DFT results

Compound & Space group & Case & Functional & Surface energy [J/m²] \\
\hline
Cs$_{3}$AsS$_{4}$ (cesium tetrathioarsenate) & Pnma, #62 & (210) face & r2SCAN+rVV10 & 0.3 \\